DFT results

We ran hybrid DFT (HSE06) on a (101)-oriented Sr3Al2P4 surface in C2/c (terminated by Al over P, from the bulk band edges) and found that its electron affinity is 2.08 eV. When Cs2CdSn3Se8 in P212121 is calculated with r²SCAN+rVV10, the energy of formation is -0.79 eV/atom. When an oxygen atom occupying a selenium lattice site paired with a phosphorus atom occupying a selenium lattice site (O_Se–P_Se) in 2H-WSe2 is calculated with hybrid DFT (HSE06), the transition level above valence band (0/-1) is 0.12 eV and the transition level below conduction band (0/-1) is 1.33 eV. We ran r²SCAN+rVV10 on a (10-14)-oriented KCd4As3 surface in R-3m (terminated by Cd over Cd and As) and found that its tensile surface stress averaged over directions is 0.2 N/m. When a (010)-oriented Ba2Sc2O5 surface in Pbam (terminated by O over BaSc) is calculated with DFT (r2SCAN), the outer atoms move out from slab middle (O) is -2.56 Å. When a randomly substituted solid solution of PtxPd1−xGe (x = 0.5) in Pnma is calculated with DFT (r2SCAN), the energy of formation is -0.46 eV/atom. When a (11-21)-oriented DyMgIn surface in P-62m (terminated by 2 In over 2 Dy) is calculated with DFT (r2SCAN), the work function is 3.98 eV. We ran DFT (r2SCAN) on the dilute limit of Si doping in TaMoN in P4/nmm (remark: it replaces Mo) and found that its heat of solution at saturation is 2.30 eV and its change of volume is -2.1 Å³ per solute atom.